tetragonal intermetallic Hf4ZnSn [No. 123], m/n superlattice, m = 1, n = 1 / DFT (PBEsol) / mean density of states in a window of roughly ±0.4 eV centred on E_F: 0.672 states/eV per atom / arithmetic mean of the Voigt and Reuss shear moduli: 42.96 GPa / VRH-averaged elastic modulus E: 114.3 GPa / Hill-averaged Poisson ratio: 0.330 / v_L (polycrystal): 3.723 km/s / polycrystalline transverse sound velocity: 1.875 km/s
Ir2Pb3 [P-3m1] / DFT (r2SCAN) / mean density of states in a window of roughly ±0.4 eV centred on E_F: 0.467 states/eV per atom
cubic intermetallic MgZrNi4 [No. 216] / HLE17 / mean density of states in a window of roughly ±0.4 eV centred on E_F: 0.605 states/eV per atom
cubic BaSrFeRuO6 [No. 216], m/n superlattice, m = 1, n = 1 / PBEsol+SOC (remark: not the ground state) / mean density of states in a window of roughly ±0.4 eV centred on E_F: 0.646 states/eV per atom / maximum local spin moment: 3.728 μB / maximum absolute local orbital moment: 0.057 μB
hexagonal intermetallic AgNiIn2 [No. 187] / DFT (r2SCAN) / mean density of states in a window of roughly ±0.4 eV centred on E_F: 0.481 states/eV per atom
cubic intermetallic Ba4Mg3Cd [No. 229] / DFT (PBEsol) / mean density of states in a window of roughly ±0.4 eV centred on E_F: 0.933 states/eV per atom
tetragonal intermetallic TaNi3Ga2 [No. 123] / DFT (r2SCAN) / mean density of states in a window of roughly ±0.4 eV centred on E_F: 0.660 states/eV per atom
monoclinic Pt3PdCoNiSi6 [No. 6] / HSE12s / mean density of states in a window of roughly ±0.4 eV centred on E_F: 0.112 states/eV per atom
orthorhombic intermetallic Zr2Al3 [No. 43] / DFT (r2SCAN) / mean density of states in a window of roughly ±0.4 eV centred on E_F: 0.534 states/eV per atom
rhombohedral scandium tantalum nitride ScTaN2 [No. 160] / TPSS / mean density of states in a window of roughly ±0.4 eV centred on E_F: 0.093 states/eV per atom
tetragonal Ru2Co2Cu2AlGa [No. 99], m/n superlattice, m = 1, n = 1 / vdW-DF-cx / mean density of states in a window of roughly ±0.4 eV centred on E_F: 1.169 states/eV per atom / spin polarization P close to the Fermi level: -27.47 % / maximum local spin moment: 0.908 μB
Hf4AgHgN2 [P-6m2], 1 + 1 superlattice / DFT (r2SCAN) / mean density of states in a window of roughly ±0.4 eV centred on E_F: 0.389 states/eV per atom
tetragonal lutetium bismuth oxide Lu2BiO2 [No. 139] / hybrid DFT (HSE06) / mean density of states in a window of roughly ±0.4 eV centred on E_F: 0.093 states/eV per atom
CaCdGa3 [I-4m2] / OFR2 / mean density of states in a window of roughly ±0.4 eV centred on E_F: 0.229 states/eV per atom
tetragonal intermetallic TaNbCo6 [No. 123], m/n superlattice, m = 2, n = 2 / DFT (PBEsol) / mean density of states in a window of roughly ±0.4 eV centred on E_F: 1.099 states/eV per atom
tetragonal intermetallic Ba2HgSn [No. 123] / WC / mean density of states in a window of roughly ±0.4 eV centred on E_F: 0.586 states/eV per atom
orthorhombic Hf2Zr2C3S [No. 35], m/n superlattice, m = 2, n = 2 / DFT (LDA) / mean density of states in a window of roughly ±0.4 eV centred on E_F: 0.261 states/eV per atom
orthorhombic molybdenum silicide MoSi [No. 62] / AM05 (remark: doubtful: the average over energy may be far from the value at the Fermi level itself, and can even change the other way) / mean density of states in a window of roughly ±0.4 eV centred on E_F: 0.460 states/eV per atom
Ge2AsP [Aem2], 2 + 2 superlattice / SOGGA / mean density of states in a window of roughly ±0.4 eV centred on E_F: 0.261 states/eV per atom
hexagonal intermetallic MnAl2Ga [No. 194] / EV93 / mean density of states in a window of roughly ±0.4 eV centred on E_F: 0.638 states/eV per atom / spin polarization P close to the Fermi level: -71.05 % / maximum local spin moment: 1.617 μB
Ti2ZnN MAX phase / DFT (r2SCAN) / mean density of states in a window of roughly ±0.4 eV centred on E_F: 0.490 states/eV per atom
trigonal NbSeS [No. 156], m/n superlattice, m = 1, n = 1 / rev-vdW-DF2 / mean density of states in a window of roughly ±0.4 eV centred on E_F: 0.539 states/eV per atom
tetragonal Pt2Pd2SiGe [No. 129], m/n superlattice, m = 2, n = 2 / DFT (LDA) / mean density of states in a window of roughly ±0.4 eV centred on E_F: 0.213 states/eV per atom
trigonal Hf2NiCu3AlGa [No. 156], m/n superlattice, m = 1, n = 1 / DFT (PBEsol) / mean density of states in a window of roughly ±0.4 eV centred on E_F: 0.455 states/eV per atom
orthorhombic intermetallic Hf4Cr2ZnCd [No. 47], m/n superlattice, m = 1, n = 1 / DFT (r2SCAN) / mean density of states in a window of roughly ±0.4 eV centred on E_F: 0.940 states/eV per atom
tetragonal intermetallic TaMoRh2 [No. 123], m/n superlattice, m = 4, n = 4 / DFT (r2SCAN) / mean density of states in a window of roughly ±0.4 eV centred on E_F: 0.685 states/eV per atom
orthorhombic intermetallic CrFeIr2 [No. 25], m/n superlattice, m = 1, n = 1 / DFT (PBEsol) / mean density of states in a window of roughly ±0.4 eV centred on E_F: 0.938 states/eV per atom
tetragonal intermetallic MgTaPtAu [No. 123], m/n superlattice, m = 2, n = 2 / TPSS / mean density of states in a window of roughly ±0.4 eV centred on E_F: 0.551 states/eV per atom
rhombohedral tantalum sulfide TaS2 [No. 166] / HSE06+D3(BJ) / mean density of states in a window of roughly ±0.4 eV centred on E_F: 0.380 states/eV per atom
orthorhombic palladium platinum selenide PdPtSe4 [No. 29], m/n superlattice, m = 2, n = 2 / DFT (LDA) / mean density of states in a window of roughly ±0.4 eV centred on E_F: 0.588 states/eV per atom
Ta4CuGa [I422] / WC / mean density of states in a window of roughly ±0.4 eV centred on E_F: 0.722 states/eV per atom
L12 Pt3Ga [Pm-3m] / r2SCAN+rVV10 / mean density of states in a window of roughly ±0.4 eV centred on E_F: 0.566 states/eV per atom